Computed values

According to r²SCAN+rVV10, the reaction Si-CH3 + CH3OH → Si-OCH3 + CH4 of one molecule with one Si-CH3 bond in amorphous SiC:H dielectric whose H atomic fraction is 42% (represented by Si₄₀C₄₄H₆₀) (at one 1.89 Å bond picked for a low product, with the attacked Si bonded to 4 C, and the leaving C to 3 H and 1 Si at angles of 104°, 109° and 122° to the bond, at the transition state) (remark: the glass is a bond-switching model) has a QTAIM charge of the attacked Si center of 2.74 e, a net Bader charge on the departing C of -0.52 e, a Bader charge q of the O from the incoming molecule of -1.25 e and a net atomic charge of the transferred H from Bader analysis of 0.46 e.
According to r²SCAN+rVV10, the reaction Si-O + H2 → Si-H + H-O of one molecule with one Si-O bond in low-density a-SiO₂ (at the TS for cleavage of one typical Si–O bond (length 1.61 Å, Si–O–Si angle 146°, Si center bound to 4 O, departing O to 2 Si)) (remark: the glass is a bond-switching model; the attacked bond doesn't fully break) has a QTAIM charge of the attacked Si center of 3.20 e, a net Bader charge on the departing O of -1.54 e, a net atomic charge of the molecule's attacking H from Bader analysis of -0.60 e and a net atomic charge of the transferred H from Bader analysis of 0.57 e.
According to r²SCAN+rVV10, the reaction Si-O + HBr → Si-Br + H-O of one molecule with one Si-O bond in amorphous Hf₂Si₂O₅N₂ network (in the product state for one 1.61 Å bond selected for its low-energy transition state, attacked Si coordinated to 3 O and 1 N, leaving O to 2 Si at 176° to that bond) (remark: a learned potential made the glass; other bonds change too; the attacked bond doesn't fully break) has a QTAIM charge of the attacked Si center of 3.13 e, a net Bader charge on the departing O of -1.54 e, a Bader charge q of the Br from the incoming molecule of -0.65 e and a net atomic charge of the transferred H from Bader analysis of 0.66 e.
According to r²SCAN+rVV10, the reaction Si-Si + HBr → Si-Br + H-Si of one molecule with one Si-Si bond in amorphous hydrogenated silicon with 10 at.% hydrogen content (simulated as H₁₂Si₁₀₈) (at one 2.43 Å bond picked for a low transition state, with the attacked Si bonded to 4 Si, and the leaving Si to 4 Si at angles of 94°, 104° and 126° to the bond, in the product) (remark: a learned potential made the glass; other bonds change too) has a QTAIM charge of the attacked Si center of 0.49 e, a net Bader charge on the departing Si of 0.04 e, a Bader charge q of the Br from the incoming molecule of -0.63 e and a net atomic charge of the transferred H from Bader analysis of -0.68 e.
At the r²SCAN+rVV10 level, the reaction Si-O + CH3OH → Si-OCH3 + H-O of one molecule with one Si-O bond in amorphous HfSiO₄ network (at one 1.62 Å bond picked for a low transition state, with the attacked Si bonded to 4 O, and the leaving O to 1 Si and 2 Hf at angles of 93° and 171° to the bond, at the transition state) (remark: a learned potential made the glass; other bonds change too; the highest of 2 saddles; the attacked bond doesn't fully break; a higher saddle may lie on the way) shows a QTAIM charge of the attacked Si center of 3.24 e, a net Bader charge on the departing O of -1.47 e, a Bader charge q of the O from the incoming molecule of -1.23 e and a net atomic charge of the transferred H from Bader analysis of 0.66 e.
At the r²SCAN+rVV10 level, the reaction Si-H + HBr → Si-Br + H2 of one molecule with one Si-H bond in hydrogenated amorphous silicon carbonitride (SiCN:H) with 21% H (modelled as Si46N32C26H28) (at one 1.49 Å bond picked for a low transition state, with the attacked Si bonded to 1 H and 3 C, and the leaving H to 1 Si, at the transition state) (remark: the glass is a bond-switching model) shows a QTAIM charge of the attacked Si center of 2.66 e, a net Bader charge on the departing H of -0.29 e, a Bader charge q of the Br from the incoming molecule of -0.64 e and a net atomic charge of the transferred H from Bader analysis of 0.16 e.
At the r²SCAN+rVV10 level, the reaction Si-C + HCl → Si-Cl + H-C of one molecule with one Si-C bond in amorphous silicon oxycarbide with 9% C and no H (modelled as Si42C10O64) (at one 1.88 Å bond picked for a low transition state, with the attacked Si bonded to 2 O and 2 C, and the leaving C to 4 Si at angles of 87°, 109° and 139° to the bond, at the transition state) (remark: the glass is a bond-switching model) shows a QTAIM charge of the attacked Si center of 2.96 e, a net Bader charge on the departing C of -2.38 e, a Bader charge q of the Cl from the incoming molecule of -0.66 e and a net atomic charge of the transferred H from Bader analysis of 0.21 e.
At the r²SCAN+rVV10 level, the reaction Si-N + HCl → Si-Cl + H-N of one molecule with one Si-N bond in amorphous Si2N2O (at one 1.73 Å bond picked for a low transition state, with the attacked Si bonded to 1 O and 3 N, and the leaving N to 3 Si at angles of 93° and 156° to the bond, at the transition state) (remark: a learned potential made the glass; the attacked bond doesn't fully break; a higher saddle may lie on the way) shows a QTAIM charge of the attacked Si center of 3.06 e, a net Bader charge on the departing N of -2.13 e, a Bader charge q of the Cl from the incoming molecule of -0.69 e and a net atomic charge of the transferred H from Bader analysis of 0.47 e.
At the r²SCAN+rVV10 level, the reaction Si-Si + HCl → Si-Cl + H-Si of one molecule with one Si-Si bond in Si₅₂N₅₆H₁₆ supercell representing Si-rich amorphous SiN:H with 13 at% H (at one 2.41 Å bond picked as typical, with the attacked Si bonded to 1 H, 2 N and 1 Si, and the leaving Si to 3 N and 1 Si at angles of 107°, 110° and 111° to the bond, at the transition state) (remark: the glass is a bond-switching model; other bonds change too) shows a QTAIM charge of the attacked Si center of 2.56 e, a net Bader charge on the departing Si of 2.69 e, a Bader charge q of the Cl from the incoming molecule of -0.52 e and a net atomic charge of the transferred H from Bader analysis of -0.33 e.
At the r²SCAN+rVV10 level, the reaction Si-O + NH3 → Si-NH2 + H-O of one molecule with one Si-O bond in amorphous Zn2SiO4 (at one 1.64 Å bond picked as typical, with the attacked Si bonded to 4 O, and the leaving O to 1 Si and 2 Zn at angles of 121° and 125° to the bond, with the molecule beside it, before it reacts) (remark: a learned potential made the glass; other bonds change too) shows a QTAIM charge of the attacked Si center of 3.22 e, a net Bader charge on the departing O of -1.49 e, a Bader charge q of the N from the incoming molecule of -1.34 e and a net atomic charge of the transferred H from Bader analysis of 0.46 e.
According to r²SCAN+rVV10, the reaction Si-CH3 + CH3OH → Si-OCH3 + CH4 of one molecule with one Si-CH3 bond in amorphous organosilicate dielectric (SiCOH) averaging 0.33 methyl groups per silicon atom (simulated as Si₃₀C₁₀O₅₅H₃₀) (activated complex formed at one 1.84 Å bond taken as typical, where the attacked silicon bonds to 3 O and 1 C and the departing carbon to 3 H and 1 Si, making angles of 109°, 111° and 112° with the bond) (remark: the glass is a bond-switching model) has a QTAIM charge of the attacked Si center of 3.19 e, a net Bader charge on the departing C of -0.64 e, a Bader charge q of the O from the incoming molecule of -1.31 e and a net atomic charge of the transferred H from Bader analysis of 0.55 e.
At the r²SCAN+rVV10 level, the reaction Si-O + HBr → Si-Br + H-O of one molecule with one Si-O bond in amorphous Si₄₀O₇₀ cell representing SiOₓ at x = 1.75 (at one 1.65 Å bond picked for a low transition state, with the attacked Si bonded to 3 O and 1 Si, and the leaving O to 2 Si at an angle of 135° to the bond, in the product) (remark: the glass is a bond-switching model) shows a QTAIM charge of the attacked Si center of 2.28 e, a net Bader charge on the departing O of -1.50 e, a Bader charge q of the Br from the incoming molecule of -0.66 e and a net atomic charge of the transferred H from Bader analysis of 0.68 e.